We ran DFT-r2SCAN on PdCuSn2 (P-3m1) and found that its bandgap calculated with spin–orbit coupling (SOC) is 0.00 eV.